## LaNiSb (space group P63/mmc)
DFT (PBEsol) results
DOS within ~0.2 eV of E<sub>F</sub>: 0.506 states/eV per atom
direction-averaged ω<sub>p</sub>: 2.091 eV
intraband plasma energy for polarisation parallel to the basal plane: 2.414 eV
unscreened plasma frequency along c: 1.207 eV
⟨ρλ⟩ (orientational average): 42.12 10⁻¹⁶ Ω m²
ρλ figure of merit for basal-plane transport: 33.20 10⁻¹⁶ Ω m²

## BaSrPt<sub>2</sub>Ga<sub>2</sub>Sn<sub>4</sub> (space group Amm2)
r2SCAN+rVV10 results
DOS within ~0.2 eV of E<sub>F</sub>: 0.309 states/eV per atom

## Rh<sub>5</sub>Sn (space group Cmmm)
DFT (PBEsol) results
DOS within ~0.2 eV of E<sub>F</sub>: 1.221 states/eV per atom
G<sub>VRH</sub>: 108.0 GPa
E<sub>VRH</sub>: 283.1 GPa
Poisson's ratio (Hill): 0.311
polycrystalline longitudinal sound velocity: 5.691 km s⁻¹
S-wave velocity of the polycrystalline material: 2.980 km s⁻¹

## Co<sub>7</sub>Al<sub>2</sub> (space group P-3m1)
DFT (PBEsol) results
remark: doubtful
DOS within ~0.2 eV of E<sub>F</sub>: 1.294 states/eV per atom